When Pca2₁ ZrO₂ with 6.25% Ti on the cation sites (single-domain (001) epitaxial film at +3% in-plane biaxial strain, single Zr₃₀Ti₂O₆₄ SQS, 1 ∥ long axis, 3 ∥ polarization defined relative to the fluorite phase) is calculated with DFT-LDA (remark: not checked against measurements), the piezoelectric constant e33 is -2.54 C/m², the piezoelectric constant e31 is -3.39 C/m², the piezoelectric constant e32 is -2.38 C/m², the piezoelectric constant e15 is -0.68 C/m² and the piezoelectric constant e24 is 0.61 C/m².
We ran CCSD(T)//ωB97X-D3(BJ) on the TiHF⁻ + F dissociation channel of electron attachment to an isolated TiHF₂ molecule (remark: not checked against measurements; a ground state's spin is unsure) and found that its thermochemical threshold energy at 0 K is 5.79 eV.
We ran PBEsol on r2SCAN geometries on Ru_Al at the unstable stacking fault (USF) of the [001](110) slip system in RuAl in Pm3̄m, #221 (remark: not checked against measurements; the reference site may not be converged; the straight path's top, though a path that relaxes sideways is lower) and found that its segregation energy (on the site nearest the fault plane, negative if bound) is 0.745 eV and its segregation energy (on the lowest site near the fault, negative if bound) is 0.013 eV.
We ran r2SCAN-D4//ωB97X-D3(BJ) on the gas-phase dissociation AsPhCl2 → AsCl2 + Ph (remark: not checked against measurements) and found that its bond dissociation energy at 0 K is 2.85 eV.
We ran HSE06 hybrid DFT on vacant O site in amorphous In–Zn oxide (In:Zn = 2:1) (168-atom supercell, sample 2, E_F at the CBM, referenced to ½O₂) (remark: a learned potential made the glass; not checked against measurements; the neutral vacancy may ionise in a larger cell) and found that its formation energy at the most stable site (charge 0) is 2.44 eV.
We ran r2SCAN+rVV10 on H-terminated Si(100)-(2×1), one H per dimer atom, with 1.7 HF per nm² adsorbed (surface unit cell of 1.18 nm²) (remark: a rebuilt layer, which a real surface needn't reach) and found that its number of broken back bonds in the cell is 2.
We ran DFT (PBEsol) on polar orthorhombic HfO₂ (space group 29) with cation-site Sm at 6.25% and compensating O vacancies on 1.56% of the O sublattice (zero stress, single Hf₃₀Sm₂O₆₃ SQS, homogeneous polarization switching via Pbcm, O ions crossing the cation planes) (remark: the same calculation in r2SCAN+rVV10 missed its lab check; real films switch at far lower fields) and found that its intrinsic coercive field from the path's steepest slope (forward) is 18.3 MV/cm and its intrinsic coercive field from the path's steepest slope (backward) is 18.3 MV/cm.
When the first intermediate (INT1) of the In(OH)₂(H₂O)-OIn(OH)₂(H₂O) + H₂PO₄⁻ reaction in water (In–O bond cleavage, cluster model of In₂O₃) (3 further explicit waters, etchant at 1 mol/L, a path on which the metal first binds the new group; at this point: with the bond whole and a new group other than water on the metal) is calculated with B3LYP-D4/C-PCM, the In-O distance (bond to the leaving group) is 2.194 Å.
When the gas-phase dissociative electron attachment e⁻ + SeMe → Se + CH3⁻ is calculated with r2SCAN-D4//ωB97X-D3(BJ) (remark: not checked against measurements), the thermochemical threshold energy at 0 K is 2.75 eV.
We ran BEEF-vdW on rescaled rev-vdW-DF2 geometries on Cu in place of one Si atom in the top plane of the Mo/Si-terminated tetragonal MoSi2(110) surface (remark: the same calculation in rev-vdW-DF2 missed its lab check on pure metals; reference state: run without spin, though it may be magnetic) and found that its segregation energy (from the like site 4.5 Å deep, negative if this site is favored) is -1.37 eV.
When Siᵢ in zinc-blende SiGe (an ordered alloy, charge 0, C1 symmetry, local vibrational mode: the 2nd highest of 4) is calculated with r2SCAN meta-GGA, the harmonic wavenumber is 458 cm-1, the harmonic wavenumber (64-site cell, one k-point) is 445 cm-1 and the harmonic wavenumber (³⁰Si in place of ²⁸Si at the defect's Si) is 451 cm-1.
We ran RPBE//rev-vdW-DF2 on splitting of chemisorbed SiBrI₃ into adsorbed SiBrI₂ and an iodine adatom on Si-terminated NbSi₂(101̄2) (remark: not checked against measurements) and found that its reaction energy (each species adsorbed separately) is -1.35 eV.
When a gain peak (mostly the N-H stretch of weakly hydrogen-bonded NH bonded to two Si) in the infrared difference spectrum (after less before, reacting groups only, field normal to the surface, 20 cm-1 line width) of the step N-H* + SiMe3(NMe2) → N-SiMe3* + HNMe2 on α-cristobalite SiO₂(101) surface with 4.9 NH₂/nm² (1.6 nm² supercell) is calculated with r2SCAN+rVV10 (remark: such values missed their lab check in r2SCAN+rVV10; one of several forms of this termination; the product may have lower forms), the harmonic wavenumber is 3402 cm-1.
When a rearranged form of bare C54-TiSi2(001), after adsorbing 23.0 H per nm² (1.57 nm² cell) is calculated with r2SCAN+rVV10 (remark: a rebuilt layer, which a real surface needn't reach), the mean Bader charge before the modification (surface Ti bonded to 1 H of the added atoms) is 1.26 e, the mean Bader charge after the modification (surface Ti bonded to 1 H of the added atoms) is 1.31 e, the mean length of the intact back bonds to Si, Ti before the modification (surface Ti bonded to 1 H of the added atoms) is 2.690 Å and the mean length of the intact back bonds to Si, Ti after the modification (surface Ti bonded to 1 H of the added atoms) is 2.712 Å.
When the reaction RuCp2(g) + 20 O3(g) → Ru(s) + 10 CO2(g) + 5 H2(g) + 20 O2(g) is calculated with ωB97M(2) with measured sublimation enthalpies (remark: the same calculation in ωB97M-V missed its lab check), the reaction enthalpy at 298 K is -79.08 eV.
We ran LAK on LaMgRh in Pnma (r2SCAN structure, axes b < a < c) and found that its product ρλ of resistivity and mean free path (constant mean free path, along a) is 29.3 ×10⁻¹⁶ Ω m², its product ρλ of resistivity and mean free path (constant mean free path, along b) is 18.4 ×10⁻¹⁶ Ω m², its product ρλ of resistivity and mean free path (constant mean free path, along c) is 42.8 ×10⁻¹⁶ Ω m² and its product ρλ of resistivity and mean free path (constant mean free path, from the conductivity's mean over directions) is 26.9 ×10⁻¹⁶ Ω m².
When the SiH₄(a) + Cl(a) → SiH₃(a) + HCl(a) step at the silicon-terminated (011) plane of the MnP-type phase of RhSi (indexed with b < a < c) is calculated with RPBE//rev-vdW-DF2, the activation barrier from the separately adsorbed reactants is 1.44 eV.
We ran CCSD(T)//ωB97X-D3(BJ) on gaseous Zr(OH)2 (name: dihydroxozirconium) (remark: not checked against measurements) and found that its anion vertical detachment energy is 0.73 eV.
We ran r2SCAN+rVV10 on Cd single atom on pristine 1T-phase ZrS₂ monolayer, free-standing (remark: not checked against measurements; may not be converged; assumes that the spin changes freely) and found that its barrier to pass through the sheet from where it lands is 4.01 eV.
When gaseous Cr(acac)2 (name: bis(acetylacetonato)chromium) is calculated with ωB97M-V without VV10//ωB97X-D3(BJ), the dipole moment is 0.00 D.
When a Zn atom (bonded to 4 O at 1.94 to 2.02 Å) in amorphous In-Zn-O with In:Zn = 1:5 (pristine, quenched model 2) is calculated with LAK on r2SCAN geometries (remark: such values missed their lab check; a learned potential made the glass), the quadrupole coupling C_Q of ⁶⁷Zn is 15.5 MHz.
When the Al knock-on in Al₂O₃ (corundum phase, site bonded to 6 oxygen atoms, 190-atom box at 0 K, knock-on in the [1 -0.12 -0.88 -0.05] direction, 38° from head-on with a bonded neighbor, initial line of flight missing the aluminum atom 2.7 Å ahead by 0.8 Å) is calculated with r2SCAN molecular dynamics (remark: this method missed its lab check in oxides; from the kinematics of one head-on collision with a free atom), the minimum H ion energy to give the threshold recoil (for any lasting damage) is 558 eV, the minimum He ion energy to give the threshold recoil (for any lasting damage) is 172 eV, the minimum B ion energy to give the threshold recoil (for any lasting damage) is 94.9 eV, the minimum F ion energy to give the threshold recoil (for any lasting damage) is 79.9 eV, the minimum Ar ion energy to give the threshold recoil (for any lasting damage) is 80.5 eV and the minimum As ion energy to give the threshold recoil (for any lasting damage) is 99.5 eV.
When one Ar atom in a-HfO₂ (at the bottleneck of one simulation cell, within a ring of 5 Hf and 5 O, centered 1.35 Å from the nearest atom of the unperturbed glass, shortest contact Ar···O 2.39 Å) is calculated with rev-vdW-DF2 on r2SCAN+rVV10 geometries (remark: not checked against measurements; a learned potential made the glass; bonds of the glass change; a lower path may be missing), the barrier to permeation (highest point of the easiest path through the glass, relative to the free gas) is 6.85 eV and the barrier to diffusion (highest point of the easiest path through the glass, relative to the lowest site) is 5.13 eV.
We ran r2SCAN+rVV10 on epitaxial Os strained to the in-plane lattice of Pd(100) (3 ML film) (remark: the slab's magnetism may be an artefact) and found that its work function is 5.40 eV, its shortest distance from the first layer to substrate Pd is 2.71 Å, its Bader charge per atom of the first layer is 0.07 e, its magnitude of the top layer's Hirshfeld spin moment per atom is 0.22 μB and its top layer's d-band centre relative to the Fermi level is -1.49 eV.
When the gas-phase dissociative ionization e⁻ + SiMe2(NCO) → SiMe(NCO) + CH3⁺ + 2 e⁻ is calculated with ωB97M-V//ωB97X-D3(BJ) (remark: not checked against measurements), the thermochemical threshold energy at 0 K is 12.04 eV.
We ran PBE0-D3(BJ)//ωB97X-D3(BJ) on the gas-phase dissociative ionization e⁻ + MnCl(CO)2 → Mn(CO)2 + Cl⁺ + 2 e⁻ (remark: not checked against measurements) and found that its thermochemical threshold energy at 0 K is 17.09 eV.
We ran PBE0-D3(BJ)//ωB97X-D3(BJ) on the reaction Zn(GeH₃)Cl(g) → Zn(GeH₃)(g) + Cl(g) (remark: not checked against measurements) and found that its bond dissociation energy at 0 K is 4.47 eV.
We ran harmonic transition-state theory on RPBE//rev-vdW-DF2 on splitting of chemisorbed AlBrI₃ into adsorbed AlBrI₂ and an iodine adatom on Al-terminated Al₃Ta(110) (remark: an earlier saddle may be higher) and found that its log10 of the backward rate constant in s⁻¹ (300 °C, per site at unit coverages) is 3.7.
We ran RPBE ΔSCF on r2SCAN+rVV10 geometries on a Cl atom (bonded to W; Cl-W 2.26 Å; one of 2 alike) of intact adsorbed WCl5 on Ir(111), with a quarter layer of O in fcc hollows (2×2) (coverage 0.98 per nm²) (remark: not checked against measurements; a bond of the surface opens) and found that its core-level Cl 2p3/2 binding-energy shift (relative to Cl bonded to H in gaseous HCl, after adding the adsorbate-free surface's work function) is -3.76 eV.
We ran r2SCAN+rVV10 on rutile TiO2 with 2 La for Ti and 1 O vacancy in 16 formula units (lowest arrangement found, stress-free, space group P1, the ideal rutile cell's axes a ≤ b) (remark: not checked against measurements; the rutile cell is partly reconstructed; the rutile cell can't hold a distortion that may lower it; undoped rutile TiO2 comes out much too soft; includes local shifts around the defects) and found that its mean polar displacement of Ti along a is 0.051 Å, its mean polar displacement of Ti along b is 0.041 Å, its mean polar displacement of Ti along c is 0.031 Å and its ionic polarization from formal charges is 11.8 μC/cm².
We ran LAK on r2SCAN geometries on an In atom (with a share of the trapped electrons; neighbours O at 2.16, 2.21 and 2.26 Å; nearest metal Zn at 2.74 Å; 2.02 Å from the defect) at an O vacancy (charge 0; the missing O was bonded to 3 In and 1 Zn; nearest metals Zn at 1.8 Å, In at 2.0 Å, In at 2.5 Å, In at 2.7 Å and Zn at 2.8 Å) in amorphous In-Zn-O with In:Zn = 1:1 (remark: such values missed their lab check, which had only other elements; a learned potential made the glass) and found that its quadrupole coupling C_Q of ¹¹⁵In is -337 MHz and its field-gradient asymmetry η is 0.22.
When Ni₂In₃ in P3̄m1, #164 (r2SCAN lattice parameters and atomic positions) is calculated with LAK + Boltzmann transport with a constant mean free path (remark: the same calculation in r2SCAN missed its lab check), the ordinary weak-field Hall coefficient at 295 K (negative if electron-like) (field along a) is 2.01 ×10⁻¹⁰ m³/C, the ordinary weak-field Hall coefficient at 295 K (negative if electron-like) (field along c) is 3.61 ×10⁻¹⁰ m³/C and the ordinary weak-field Hall coefficient at 295 K (negative if electron-like) (averaged over directions) is 2.54 ×10⁻¹⁰ m³/C.